Fe2Ni5 [C2/c, No. 15] | EAM (force field) (remark: without LO-TO splitting) | highest zone-center phonon: 297 cm-1
CrNi5 [P-62m] | SevenNet-l3i5 (machine-learned potential) (remark: without LO-TO splitting) | highest zone-center phonon: 307 cm-1
Mo6NbTa5 [Immm, No. 71] | PET-OMat-S (machine-learned potential) (remark: without LO-TO splitting) | highest zone-center phonon: 235 cm-1
BClN2Zr [I-4m2, No. 119] | PBEsol (remark: without LO-TO splitting) | highest zone-center phonon: 1641 cm-1
WPtAu [P4/nmm] | EAM (force field) (remark: doubtful: it relaxed to a cell whose proportions differ from the given one's by over 8%; without LO-TO splitting) | highest zone-center phonon: 168 cm-1
As3GaIn4P2 [C2, No. 5] | PET-MAD-S 1.6 (machine-learned potential) (remark: without LO-TO splitting) | highest zone-center phonon: 332 cm-1
AuMg4Pd2Rh [R-3m, No. 166] | PET-OMat-S (machine-learned potential) (remark: without LO-TO splitting) | highest zone-center phonon: 286 cm-1
Ag4Au5In2 [Pbam, No. 55] | r2SCAN (remark: without LO-TO splitting) | highest zone-center phonon: 157 cm-1
ScMo5 [C2/m] | MACE-MPA-0 (machine-learned potential) (remark: without LO-TO splitting) | highest zone-center phonon: 268 cm-1
Sc3Se2S2 [C2/m] | PET-OMAD-S (machine-learned potential) (remark: without LO-TO splitting) | highest zone-center phonon: 315 cm-1
CHf5N4 [I4/mmm, No. 139] | PET-OMAD-S (machine-learned potential) (remark: without LO-TO splitting) | highest zone-center phonon: 602 cm-1
IrRu2Sc3 [P-3m1, No. 164] | PBEsol (remark: without LO-TO splitting) | highest zone-center phonon: 272 cm-1
Cd2Se3TeZn2 [R3m, No. 160] | Stillinger-Weber (force field) (remark: without LO-TO splitting) | highest zone-center phonon: 307 cm-1
GaRhRuZr [F-43m, No. 216] | PET-OMat-S (machine-learned potential) (remark: without LO-TO splitting) | highest zone-center phonon: 207 cm-1
Mo2Si6W [Fmmm, No. 69] | SevenNet-0 (machine-learned potential) (remark: without LO-TO splitting) | highest zone-center phonon: 356 cm-1
Ni5Pt3 [R3m, No. 160] | MACE-MPA-0 (machine-learned potential) (remark: without LO-TO splitting) | highest zone-center phonon: 266 cm-1
CaP4 [P21/c, No. 14] | PBEsol (remark: without LO-TO splitting) | highest zone-center phonon: 476 cm-1
CrO4Sn [I-4m2, No. 119] | PBEsol (remark: without LO-TO splitting) | highest zone-center phonon: 791 cm-1
Cs2ThI6 [P-3m1] | PET-MAD-S 1.6+D3(BJ) (machine-learned potential) (remark: without LO-TO splitting) | highest zone-center phonon: 147 cm-1
In3Mg2 [R-3m, No. 166] | PBEsol (remark: without LO-TO splitting) | highest zone-center phonon: 226 cm-1
Hg2Te5Zn3 [Cm, No. 8] | Stillinger-Weber (force field) (remark: without LO-TO splitting) | highest zone-center phonon: 270 cm-1
BiRu2Sc [Fm-3m, No. 225] | PBEsol (remark: without LO-TO splitting) | highest zone-center phonon: 237 cm-1
Sc2RuNi [P4/mmm] | PBEsol (remark: without LO-TO splitting) | highest zone-center phonon: 322 cm-1
Al2IrSc [Cmcm, No. 63] | SevenNet-0 (machine-learned potential) (remark: without LO-TO splitting) | highest zone-center phonon: 341 cm-1
FeNi3Pt3 [R3m, No. 160] | EAM (force field) (remark: without LO-TO splitting) | highest zone-center phonon: 286 cm-1
Nb3Ni5Sb5 [C2] | PBEsol (remark: without LO-TO splitting) | highest zone-center phonon: 285 cm-1
Al2ScSi [I-4m2, No. 119] | PET-MAD-S 1.6 (machine-learned potential) (remark: without LO-TO splitting) | highest zone-center phonon: 366 cm-1
Cu3Ni3Ti2 [R32, No. 155] | PBEsol (remark: without LO-TO splitting) | highest zone-center phonon: 346 cm-1
AuPtSn4 [P4/mmm, No. 123] | PET-MAD-S 1.6 (machine-learned potential) (remark: without LO-TO splitting) | highest zone-center phonon: 149 cm-1
BaLa2Co [R3m] | PET-OMat-S (machine-learned potential) (remark: without LO-TO splitting) | highest zone-center phonon: 145 cm-1
AgInSn [F-43m, No. 216] | PBEsol (remark: without LO-TO splitting) | highest zone-center phonon: 129 cm-1
CSc4Sn2 [I4/mmm, No. 139] | PBEsol (remark: without LO-TO splitting) | highest zone-center phonon: 567 cm-1